First-principles data

- bare (110)-oriented niobium surface, ordered monolayer of the thiol C18H38S (R-SH → RS* + ½ H2, R = octadecyl), grafting density 4.34 molecules/nm², 1 per simulation cell: BEEF-vdW on rev-vdW-DF2 geometries (remark: this kind of calculation missed its lab check; such changes were mostly too negative) WF shift vs. uncoated substrate -2.01 eV
- (101)-oriented alpha-cristobalite SiO₂ with 4.9 Q3 Si-OH surface sites per nm², band of the Hf-N stretch of N bonded to two C and Hf (mixed with the skeletal bend at N bonded to two C and Hf; symmetric N-C stretch of CH3 bonded to N; one mode per cell) at the reacting site before the step O-Hf(C5H5)(NMe2)(OH)* + H2O → O-Hf(C5H5)(OH)2* + HNMe2 (earlier: HfCp(NMe2)3 binds at O-H and loses NMe2 as HNMe2, then H2O replaces the grafted group's NMe2 with OH, releasing HNMe2), in-plane cell area of 1.6 nm²: r2SCAN+rVV10 mean internuclear distance r of the bonds taking part in the stretch 2.039 angstrom, Cartesian spring constant between the bonded atoms along the internuclear axis 17.0 eV/Å², relative contribution of the named vibration to the band 38 %
- amorphous In-Zn oxide (In:Zn = 1:2), In atom (with a share of the trapped electrons; neighbours O at 2.14, 2.16, 2.27 and 2.35 Å; nearest metal Zn at 2.67 Å; 1.74 Å from the defect) at an O vacancy (charge 0; the missing O was bonded to 2 In and 1 Zn; nearest metals Zn at 1.6 Å, In at 1.7 Å, In at 1.8 Å, In at 3.3 Å and Zn at 3.6 Å): LAK on r2SCAN geometries (remark: such values missed their lab check, which had only other elements; a learned potential made the glass) ¹¹⁵In C_Q -203 MHz, electric field gradient asymmetry parameter 0.27
- amorphous In-Ga oxide (In:Ga = 1:1), O atom (bonded to 2 In and 1 Ga; 1.60 Å from the defect) at interstitial H (charge +1; as a hydroxyl; nearest metals Ga at 2.3 Å, Ga at 2.5 Å, In at 2.7 Å, In at 2.8 Å and Ga at 3.3 Å): LAK on r2SCAN geometries (remark: such values missed their lab check; a learned potential made the glass; includes a lasting rearrangement of the glass) ¹⁷O NMR quadrupolar coupling parameter C_Q 2.74 MHz
- AlH₂I on Al-terminated NiAl(100): optB88-vdW//rev-vdW-DF2 (remark: the same calculation in rev-vdW-DF2 missed its lab check on binding energies) G_ads (harmonic), 10 Pa, 200 °C -1.46 eV, G_ads (harmonic), 10 Pa, 300 °C -1.19 eV, G_ads (harmonic), 10 Pa, 400 °C -0.93 eV
- hydrogen-terminated germanium (111) with one Ge-H bond per top-layer atom, etch step (*Ge)SiH(OH)2 + HF(g) + H2O(g) → *GeH + H2O(g) + SiHF(OH)2(g) (HF breaking the last Si-Ge back bond, with H2O as the proton's relay), simulation cell of 1.25 nm²: r2SCAN+rVV10 product Ge-H bond length (new bond) 1.54 angstrom
- Zn4SeS3 [P-43m], I on Se's site, an ordered alloy, in the growth that favours it most, with chemical potentials relative to the elements of -1.06 eV for I and -1.7 eV for Se: r2SCAN with HSE06 band edges + a hydrogenic model with r2SCAN's band mass (remark: not checked against measurements) defect formation energy ΔH_D,q (q = 0, E_F = E_V) 1.94 eV
- amorphous In-Ga oxide (In:Ga = 1:5), O atom (bonded to 3 Ga at 1.85 to 1.91 Å) (the lower in coupling of 2 such), defect-free, quenched sample 5: r2SCAN (remark: such values missed their lab check; a learned potential made the glass) ¹⁷O NMR quadrupolar coupling parameter C_Q 5.85 MHz, electric field gradient asymmetry parameter 0.17
- molecularly adsorbed 1,3-cyclohexadiene on Rh (100), 1.82 nm² cell, chd: 1,3-cyclohexadiene: RPBE//rev-vdW-DF2 (remark: not checked against measurements) mean energy of adsorption per adsorbed species at 0.6 nm⁻² (more negative = stronger binding, zero = unbound) -1.05 eV, mean energy of adsorption per adsorbed species at 1.7 nm⁻² (more negative = stronger binding, zero = unbound) -0.86 eV, mean energy of adsorption per adsorbed species at 2.2 nm⁻² (more negative = stronger binding, zero = unbound) -0.78 eV, mean energy of adsorption per adsorbed species at 2.8 nm⁻² (more negative = stronger binding, zero = unbound) -0.54 eV
- zinc-blende CdTe [F-43m], I on Te's site, with the pure elements as reservoirs: rev-vdW-DF2 with HSE06 band edges (remark: not checked against measurements) E_form (E_F at midgap) -0.02 eV, favored charge state for the Fermi level at the gap center 1 e
- bare (110)-oriented tantalum surface, ordered monolayer of the thiol C7H8S (R-SH → RS* + ½ H2, R = benzyl): BEEF-vdW on rev-vdW-DF2 geometries (remark: this kind of calculation missed its lab check; at one density or more, a packing with broken molecules is lower, so the layer may not last; at one density or more, a ring has leant over, and binds through its carbons) surface density that minimises the energy per adsorbed molecule (3.72, 4.35 and 5.21 compared) 3.72 molecules/nm²
- TiN(111), with a full layer of NH in the places of the next N, Zn atom (in C2H5Zn; bonded to C, and to 3 N of the surface) of the adsorbed product of the step N-H* + ZnEt2 → N-ZnEt* + C2H6, coverage 1.08 per nm²: r2SCAN ΔSCF on r2SCAN+rVV10 geometries (remark: not checked against measurements; an idealized termination; the product may have lower forms; the hole is probably overscreened in this small cell) work-function-corrected Zn 2p3/2 core-level shift relative to Zn bonded to 2 C in gaseous ZnEt2 (adsorbate-free surface Φ added) -4.16 eV, final-state (screening) part of the Zn 2p3/2 shift (relative to Zn bonded to 2 C in gaseous ZnEt2, after adding the adsorbate-free surface's work function) -2.32 eV
- gas-phase ion-pair formation e⁻ + TiCl2(NMe2)2 → TiCl2(NMe2)⁻ + NMe2⁺ (rearranged) + e⁻: r2SCAN-D4//ωB97X-D3(BJ) (remark: not checked against measurements) thermochemical reaction threshold ΔE(0 K) 8.20 eV
- solid In2(C5H10N)2(Me)4 (C5H10N has SMILES [NH-]C1CCCC1), molecular crystal, space group P21, hypothetical packing copied from the Al analogue: rev-vdW-DF2 (remark: the real compound may be bridged, and far less volatile) ρ_calc 1.708 g cm⁻³, lattice constant along the unique axis 12.302 angstrom, lowest optical phonon frequency at q = 0 25 cm^-1
- gaseous SnMe3(dmp), name: (3-dimethylaminopropyl)trimethyltin: binary-encounter-Bethe (BEB) theory on G0W0 levels//ωB97X-D3(BJ) (remark: not checked against measurements) electron-impact TICS at 70 eV 31.9 Å², electron-impact TICS at 100 eV 30.6 Å², electron-impact TICS at 200 eV 23.7 Å², electron-impact TICS at 500 eV 13.6 Å², electron-impact TICS at 1000 eV 8.19 Å²
- gaseous HfOI2, name: diiodooxohafnium: G0W0@ωB97X-D3(BJ)//ωB97X-D3(BJ) (remark: not checked against measurements) IE of occupied level 1, numbered from the top with degenerate levels merged 10.1 eV, IE of occupied level 2, numbered from the top with degenerate levels merged 10.4 eV, IE of occupied level 3, numbered from the top with degenerate levels merged 10.6 eV, IE of occupied level 4, numbered from the top with degenerate levels merged 10.9 eV, IE of occupied level 5, numbered from the top with degenerate levels merged 11.8 eV, IE of occupied level 6, numbered from the top with degenerate levels merged 12.0 eV
- Sr/Zr co-substituted wurtzite GaN with cation-site fractions of 8.33% Sr and 8.33% Zr, σ = 0, monodomain, single SQS configuration, Ga₄₀Sr₄Zr₄N₄₈: r2SCAN+rVV10 clamped-ion piezoelectric constant e33 -0.87 C m⁻², relaxed-ion minus clamped-ion piezoelectric constant e33 1.79 C m⁻², frozen-ion elastic constant C33 394 GPa
- a Si vacancy near the interface of SiO2 on Si0.75Ge0.25(110) strained to Si, 6.7 Å into the Si0.75Ge0.25 from interface 1, at a site bonded to 2 Ge + 2 Si: HSE06 (remark: one site in one model; one charge is only metastable; this method missed its lab check) vertical charge transition level above the Si₀.₇₅Ge₀.₂₅ VBM (charge +1 → 0) 0.12 eV, Franck-Condon shift in the final state of the +1 → 0 charge transition 0.42 eV, mass-weighted displacement ΔQ between charge states +1 and 0 12.4 amu^½ Å
- Ag [#225], Sn replacing Ag at the coherent twin interface with (111) twin plane: r2SCAN (VASP) tin Bader net charge at the nearest site to the fault plane 0.3 e, minimum Sn–Ag separation for the site nearest the fault plane 2.936 angstrom, off-center displacement of Sn at the site closest to the fault plane 0.00 angstrom, Bader charge on Sn in the bulk-like region far from the fault 0.3 e, shortest nearest-neighbour distance d(Sn–Ag) at a site remote from the fault 2.935 angstrom, off-center displacement of Sn far from the fault 0.00 angstrom
- OH-saturated 4H-SiC(0001), each outermost Si carrying one OH, ordered monolayer of the silanetriol C11H26O3Si (O-H* + R-Si(OH)3 → O-Si(OH)2R* + H2O, R = undecyl), grafting density 4.88 molecules/nm², 2 per simulation cell: rev-vdW-DF2 (remark: not checked against measurements; on the hexagonally stacked one of this polytype's two terraces; the silanes aren't cross-linked) energy of reaction per attached molecule starting from the unfunctionalised substrate and the gas (negative if downhill) -0.68 eV, ΔE_rxn per unit area (vs uncoated surface + gas, negative if exothermic) -3.3 eV/nm²
- gaseous WF(NH2), name: amidofluorotungsten: PBE0-D3(BJ)//ωB97X-D3(BJ) (remark: not checked against measurements; a ground state's spin is unsure; this method's vertical and adiabatic electronic energies are in an impossible order, so at least one is poor) adiabatic EA 0.88 eV
- GaInSeTe₂ monolayer of the α-In₂Se₃ structure type, stacked Te-Ga-Se-In-Te upward from the bottom, fixed-lattice uniform reversal, polar form with bottom tetrahedral metal: PBEsol (remark: not checked against measurements; the gap closes away from the polar form, so it's sensitive to the k-mesh) barrier for switching out of the polar form 439.71 meV per 5-atom cell, polarisation back-switching barrier from the reversed form 1.31 meV per 5-atom cell
- Ru diffusion in bulk Cu: r2SCAN+rVV10 (remark: the same calculation in r2SCAN missed its lab check) energy penalty for substitutional occupancy by Ru relative to its most stable state there 0.00 eV, energy of the Ru_Cu–V_Cu pair relative to the most stable Ru state there 1.23 eV
- CuAu-I ordered InGaAs2 [P-4m2], Au on Ga's site, net spin 0 μB at charge 0 and 1 μB at charge -1: r2SCAN + one-dimensional multiphonon theory with HSE06 coupling (remark: the spin is unsure; from an extrapolated curve; other routes probably dominate; depends on where the coupling is taken; such values missed their lab check badly, and real capture can be far faster) direct nonradiative multiphonon hole capture cross section at T = 300 K, initial charge state -1 1.8e-18 cm²